Calculations on a Li atom occupying a Ni lattice site in delta-Al3Ni2 (1 in 12) with DFT (PBEsol) yield a ΔE_sub of 1.58 eV.